compound	symmetry	method	result
yttrium oxycarbonate	C2/c	DD-RSH-CAM	computed DD-RSH-CAM band gap 7.89 eV
HfV2C2	R-3m	r2SCAN	computed band gap E$_g$ 0.00 eV